DFT results

We ran r²SCAN+rVV10//rev-vdW-DF2 on the decomposition of surface-bound Si3H8 to surface-bound SiH3SiH2SiH2 and H on Si-terminated IrSi(011) (b < a < c) bearing an Si precoverage of 7.6 per nm² (surface cell area 1.57 nm²) (remark: not checked against measurements) and found that its ΔE of reaction with adsorbates at infinite separation is -1.27 eV.
We ran GGA-PBEsol on the band of the Si-O stretch of OH bonded to Hf and Si (one mode per cell) at the reacting site after the step O-HfCl3* + H2O2 → O-HfCl2(OOH)* + HCl (earlier: HfCl4 binds at O-H and loses Cl as HCl) on hydroxylated α-cristobalite SiO2(101) (single silanols, 4.9 OH/nm²) (cell area 1.6 nm²) (remark: such values missed their lab check in r2SCAN+rVV10; the product may have lower forms; less sure, as it couples to atoms that were held) and found that its harmonic wavenumber is 809 cm^-1.
When wurtzite Zn0.67Mg0.33O with Se on 8.33% of the anion sites (stress-free, one quasi-random Zn32Mg16O44Se4 cell, lowest unconstrained path found for polarization reversal in 48 formula units) is calculated with r²SCAN (remark: not checked against measurements), the activation barrier for ferroelectric switching is 49.0 meV per formula unit.
When hydrogen interstitial (H_i) in a-In-W-Zn-O with In:W:Zn = 3:1:2 (155-atom model no. 3) is calculated with HISS + transition-state theory with r²SCAN prefactors (remark: a learned potential made the glass; the activation energy is too high, to judge by measurements on In-Ga-Zn oxides), the activation energy of the defect's diffusivity at charge +1, 100 to 400 °C is 1.31 eV and the log₁₀(D₀ / cm² s⁻¹) for charge state +1, 100–400 °C is -1.1.
We ran r²SCAN+rVV10 on a bilayer of HfSSe (S-Hf-Se from the bottom) with its upper layer shifted 7/12 of the cell's long diagonal from AbC CaB stacking (sites lettered from the bottom, anions in capitals, AbC AbC is at 1/3) (remark: not checked against measurements) and found that its energy difference ΔE from the AbC AbC configuration is 24.46 meV per unit cell, its distance from the top atomic plane of the lower layer to the bottom atomic plane of the upper layer is 3.244 angstrom and its electrostatic potential step Δφ across the slab (vacuum above minus below) is -116.0 mV.
We ran HSE on a Co_{Y} center in cubic yttrium oxide (global-minimum configuration found for each charge state) (remark: not checked against measurements) and found that its relaxation volume (charge state -1, electron reservoir at the VBM) is -5.4 Å3 and its charge-state -1 relaxation volume, Fermi level pinned to the conduction band edge is -10.1 Å3.
We ran r²SCAN + one-dimensional multiphonon theory with HSE06 coupling on a Nb_{Al} center in α-alumina (space group #167) (μ_tot(q = 0) = 2 μB, μ_tot(q = -1) = 3 μB) (remark: such values missed their lab check badly, and real capture can be far faster) and found that its σn (direct multiphonon, 300 K, q = 0) is 2.3e-16 cm².
We ran TASK on r²SCAN geometries on vanadium-doped β-Ga2O3 (C2/m) at a doping level of 6.3×10²⁰ cm⁻³ (1.67% of the gallium sites) (r2SCAN cell dimensions of the dopant-free crystal, periodic neutral dopants on 6-coordinate sites with O ligands, spin-orbit effects excluded) (remark: not checked against measurements) and found that its theoretical ⟨EIB⟩ − EV of the lowest majority-spin gap impurity band is 2.35 eV, its theoretical minimum energy of the lowest spin-majority impurity band in the band gap, measured from the valence band maximum is 2.35 eV, its theoretical upper band edge of the lowest majority-channel dopant band within the bandgap, referenced to the VBM is 2.35 eV, its degree of filling of the lowest majority-spin impurity band in the forbidden gap is 100 %, its vanadium share of the lowest majority-spin impurity-derived band in the band gap is 88 % and its percentage of the lowest majority-spin in-gap impurity band on the neighbors of V is 7 %.
We ran optB88-vdW//rev-vdW-DF2 on the reaction Hf(HN(CH3)2)(N(CH3)2)(NH2)(Cp)* → Hf(N(CH3)2)(NH2)(Cp)* + HN(CH3)2* on Hf/N-terminated HfN(100) (remark: this method puts whole depositions too far uphill) and found that its ΔE of reaction with adsorbates at infinite separation is -0.80 eV.
We ran dielectric-dependent range-separated hybrid r²SCAN on an adsorbed aluminum atom on freestanding single-layer arsenene (β phase) (remark: such values missed their lab check) and found that its trap level Et − Ev (+/0) is 1.53 eV, its trap depth Ec − Et (+/0) is 1.56 eV, its charge-state transition energy E(+1/0) on the absolute vacuum scale is -4.77 eV, its trap level Et − Ev (0/-) is 2.25 eV, its trap depth Ec − Et (0/-) is 0.83 eV and its charge-state transition energy E(0/-1) on the absolute vacuum scale is -4.04 eV.
We ran r²SCAN+rVV10 on polar orthorhombic (Pca21) Hf0.5Zr0.5O2 with Ca on 6.25% of the cation sites and compensating vacancies on 3.12% of the O sites (biaxially strained (-2%) (001) film, single Hf15Zr15Ca2O62 SQS, coherent polarization reversal, O-crossing path through Pbcm (cation planes traversed)) and found that its mean anion–cation relative displacement is 0.698 angstrom and its Z* of an anion averaged over its travel is -1.94 e.
We ran harmonic transition-state theory on optB88-vdW//rev-vdW-DF2 on the reaction Ru(hfac)2(CO)2* + H* → Ru(hfac)(CO)2* + Hhfac* on Ru(0001) precovered with 5.0 H per nm² (1.59 nm² cell, Hhfac: hexafluoroacetylacetone (enol), hfac: hexafluoroacetylacetonate) (remark: the same calculation in rev-vdW-DF2 missed its lab check on clean surfaces' barriers; the layer rearranges into a higher form than its reference, and a lower one may exist; the search may have missed a lower arrangement of the layer; DFT didn't follow the whole path; may be too fast, as any rise to the separated fragments isn't counted) and found that its log10 of the forward rate coefficient in s⁻¹ per surface site at 200 °C, for unit coverages of the reactants is 1.3, its log10 of the forward rate coefficient in s⁻¹ per surface site at 300 °C, for unit coverages of the reactants is 3.5 and its log10 of the forward rate coefficient in s⁻¹ per surface site at 400 °C, for unit coverages of the reactants is 5.1.
We ran PBEsol on rescaled r²SCAN geometries on a free-standing (110) nanofilm (thickness 1.14 nm) of tungsten disilicide (space group #139) (slab of 5 atomic layers, ordered Cl adlayer (5.6 atoms/nm²) on the top surface, 300 K, transport along [1-10]) (remark: not checked against measurements) and found that its width-normalised Sharvin conductance GSh/W is 6.58 G₀/nm, its ballistic conductance normalised to cross-sectional area is 0.449 ×10¹⁵ S/m², its bulk-normalized ballistic conductance per area is 3.27, its electrical conductivity normalized to the bulk value for the same constant relaxation time is 1.59 and its ballistic conductance ratio G/G_clean (same crystallographic direction) is 0.948.
We ran r²SCAN + Kubo-Greenwood on PBEsol geometries on randomly distributed substitutional Zn on Al sites in aluminum (space group #225) (defect-to-lattice-site ratio 12.0:100, frozen ions, orientationally averaged) and found that its residual resistivity ρ0 is 2.0 uOhm cm and its concentration-normalised residual resistivity of the defects is 0.17 μΩ cm per % of sites.
When one Ne atom in amorphous Ga2O3 (at one cell's bottleneck, in a ring of 5 Ga and 5 O atoms, centred 1.47 Å from the nearest atom of the undisturbed glass, closest contact Ne to O 2.34 Å, at the transition state) is calculated with r²SCAN+rVV10 (remark: a learned potential made the glass; bonds of the glass change), the net atomic charge on Ne (Bader) is -0.06 e, the displacement of the most displaced atom of the amorphous host is 1.30 angstrom and the deformation energy of the glass is 1.16 eV.
We ran HSE on an interstitial O atom near the interface of a SiO2 layer on Si(111) (d = 0.7 Å into Si from interface 1, 2-fold Si coordination for q = 0, 2-fold for q = -2) (remark: one site in one model) and found that its net spin moment of the cell at charge 0 is 0.00 μ_B, its shortest bond length of the O atom, to Si, charge state 0 is 1.613 angstrom and its q_IAO(O), charge state 0 is -0.89 e.
We ran r²SCAN on Ti substituting for Si at the Σ5 (310)[001] symmetric tilt grain boundary in fluorite CoSi2 (Si substitutional site, 0.2 Å off the boundary plane, 1 solute/0.89 nm²) (remark: not checked against measurements) and found that its ΔE_seg from a substitutional site in bulk CoSi2 (negative = attractive) is -0.80 eV.
When the Nb_{Zr}–Vac_{O} center in monoclinic zirconia (charge +2, spin 1/2, on the O site with 3 Zr at a mean 2.09 Å, about C1 symmetry, nucleus: O with 3 Zr at 2.07 to 2.11 Å, 3.64 Å from the atom with the most spin) is calculated with HSE, the principal component of A(¹⁷O) with the smallest absolute value is -2.95 MHz, the ¹⁷O principal hyperfine coupling constant (middle by magnitude) is -3.00 MHz, the largest-magnitude principal value of the ¹⁷O hyperfine tensor is -6.60 MHz and the core correction A1c to the ¹⁷O Fermi-contact hyperfine coupling is 0.79 MHz.
When t-HfO2:Y (P42/nmc) with 6.25% Y on the cation sublattice and 1.56% charge-compensating V_O on the O sublattice (in-plane cell vectors of the polar phase's (111) plane scaled by +3% biaxial strain, own orientation of lowest energy, one special quasi-random Hf30Y2O63 cell) is calculated with HSE06 on r²SCAN+rVV10 geometries (remark: the same calculation in r2SCAN+rVV10 missed its lab check; the tetragonal cell is distorted, and is tetragonal only on average), the energy above the polar Pca2_1 film is -2.2 meV per formula unit.
We ran HSE06 ΔSCF on r²SCAN+rVV10 geometries on a surface In atom (bonded to 5 O, and to F of the adsorbate; 1.2 Å below the adsorbate-free surface's top heavy atom; one of 4 alike) beside reacted ClF3 (split into ClF2 (on In and O) and F (on In)) on In2O3(111) (bixbyite, clean surface) (surface coverage 0.56 nm⁻²) (remark: its lab check passed, but had no case like this; other products may be lower) and found that its indium 3d5/2 core-electron binding energy shift (ΔCEBE) from the same level in the substrate is 0.11 eV.
We ran harmonic transition-state theory on optB88-vdW//rev-vdW-DF2 on the elementary step CCCH(O)O* + * → CCCHO* + O* on Ir(100) (remark: the same calculation in rev-vdW-DF2 missed its lab check on barriers) and found that its base-10 logarithm of the forward reaction rate constant in s⁻¹ at 200 °C is 12.3, its base-10 logarithm of the forward reaction rate constant in s⁻¹ at 300 °C is 12.5, its base-10 logarithm of the forward reaction rate constant in s⁻¹ at 400 °C is 12.7 and its log₁₀(k_−1/s⁻¹), reverse step, per site with θ = 1 for each reacting adsorbate, T = 300 °C is 4.7.
When the gas-phase dissociative ionization e⁻ + SH(NMe2) → SH + NMe2⁺ (rearranged) + 2 e⁻ is calculated with r²SCAN-D4//ωB97X-D3(BJ) (remark: not checked against measurements), the Eth (thermochemical, 0 K) is 8.26 eV.
When a Cr_{Si} center in zincblende Si0.5Ge0.5 (an ordered alloy, charge -1, spin 3/2, about C3v symmetry, nucleus: Si with 4 Ge at 2.37 to 2.40 Å, 4.07 Å from the atom with the most spin, mean of 3 alike) is calculated with HSE (remark: may be spin-contaminated; the isotropic part lacks core polarization), the weakest principal silicon-29 hyperfine coupling is -11.5 MHz, the median-magnitude eigenvalue of A(²⁹Si) is -11.6 MHz and the largest-magnitude principal component of A(²⁹Si) is -13.9 MHz.
When the reaction O-H* + TiCl4 → O-TiCl3* + HCl (first ligand exchange) on OH- and H-covered GaAs(110), each outermost Ga bearing one OH and each outermost As one H (1.35 nm² surface cell) is calculated with RPBE//r²SCAN+rVV10 (remark: not checked against measurements), the energy of adsorption before reaction, with negative values for bound states is 0.12 eV, the reaction energy ΔE, separated reactants → separated products is -0.09 eV, the energy of the separated products relative to the separated reactants, at the best site found is -0.16 eV, the reaction energy ΔE, separated reactants → adsorbed products (before desorption) is -0.08 eV and the desorption energy of the gaseous product is -0.01 eV.